With HSE06, we obtain for Ga3NPSb (P3m1) a calculated Eg of 0.00 eV. Calculations on a (110)-oriented surface of Heusler MgNi2In (Fm-3m) (6.5 Å film) with r2SCAN yield a calculated Eg of 0.00 eV.